orthorhombic Ca3 S3 Sr1 Te1 (No. 38) by PET-MAD-S 1.6 (machine-learned potential) → bulk modulus 51 GPa
orthorhombic Au5 Cr1 (No. 47) by r²SCAN+rVV10 → volume 16.9 Å³/atom
tetragonal Cu2 La1 Zn2 (No. 139) by AM05 → volume 17.7 Å³/atom
rhombohedral Ba1 Cu1 Si1 Zn1 (No. 160) by r2SCAN → density of states within about 0.2 eV of the Fermi level 0.580 states/eV per atom, mean Fermi velocity 4.301 10⁵ m/s, Drude plasma energy (mean over directions) 4.248 eV, Drude plasma energy (in the basal plane) 4.857 eV, Drude plasma energy (along c) 2.637 eV, resistivity times mean free path, ρλ (mean over directions) 15.55 10⁻¹⁶ Ω m²
monoclinic Bi3 Cd3 Ga3 S2 Se1 (No. 8) by HSE06 → volume 29.3 Å³/atom
TiS (P63/mmc), +3% shear strain between [11-20] and [1-100] by LDA (remark: without LO-TO splitting) → highest zone-center phonon frequency 371 cm-1
Cu (Fm-3m), +1.5% biaxial strain in the (110) plane by PBEsol → electron-phonon coupling constant λ 0.125, electrons' mean free path at 300 K 39.19 nm; vs expt.: unstrained Cu (Fm-3m): electron–phonon coupling constant = 0.08 (femtosecond pump-probe reflectivity)
Ga5N2As3 (R3m) by r2SCAN → formation energy -0.19 eV/atom
ZnAlBO4 (I-4) by vdW-DF-cx → volume 10.2 Å³/atom
CuSnF6 (P-1), -4.5% uniaxial strain along [010] by PBEsol (remark: without LO-TO splitting) → highest zone-center phonon frequency 580 cm-1
rhombohedral Al4 As1 N2 P1 (No. 160) by r2SCAN → formation energy -0.72 eV/atom
tetragonal Br5 Cs2 I1 Zr1 (No. 107) by HSE06 → lowest optical phonon at the zone centre (negative if imaginary) 14.10 cm⁻¹
Ta7Mo (Cmmm), -1.6% biaxial strain in the (010) plane by HSE06 → calculated band gap 0.00 eV
Na2TlGaSe6 (Cm) by HSE06 → formation energy -0.45 eV/atom
orthorhombic Ag2 Al1 La2 (No. 71), on the lattice of Ca2Ag2Al by HSE06 (remark: without LO-TO splitting) → highest zone-center phonon frequency 268 cm-1
trigonal Ge4 Pb3 Sn1 (No. 156) by r²SCAN+rVV10 → formation energy 0.24 eV/atom
orthorhombic Al1 Bi1 N4 Sc2 (No. 47) by r2SCAN → density 6.586 g/cm³, mean distance to the nearest neighbour 2.177 Å, lattice constant a 3.149 Å, lattice constant b 4.709 Å, lattice constant c 6.495 Å, mean distance from the Bi site to its 6 nearest neighbours 2.446 Å
NiPtAl2 (P4/mmm) by HSE06 (remark: without LO-TO splitting) → highest zone-center phonon frequency 340 cm-1
BaZn2AlGe (Imm2) by PBEsol → lowest optical phonon at the zone centre (negative if imaginary) 80.88 cm⁻¹, electron-phonon coupling constant λ 0.354, electrons' mean free path at 300 K 9.495 nm
trigonal Ga2 Ir2 Mg1 Y1 (No. 164), +2% biaxial strain in the (0001) plane, other dimensions held by r2SCAN → density of states within about 0.2 eV of the Fermi level 0.272 states/eV per atom, energy relative to the unstrained cell 15.10 meV/atom, mean in-plane stress, positive in tension 6.406 GPa
Ti3C (R-3c), on the lattice of Ti3O by PBEsol → density of states within about 0.2 eV of the Fermi level 0.781 states/eV per atom
B1 LiCl by PBE0 → calculated band gap 8.71 eV; vs expt.: band gap = 9.4 eV (NaCl structure)
rhombohedral Al4 As2 Ga1 P3 (No. 160) by MACE-MPA-0 (machine-learned potential) → elastic constant C44 35.86 GPa, Poisson's ratio (Hill average) 0.298, Vickers hardness (empirical estimate) 6.137 GPa, longitudinal speed of sound in a polycrystal 6.625 km/s, transverse speed of sound in a polycrystal 3.557 km/s, elastic Debye temperature 423.7 K
tetragonal Ag5 Hf1 (No. 123) by HSE06 (remark: doubtful: it includes the strain energy of another functional's geometry) → formation energy 0.07 eV/atom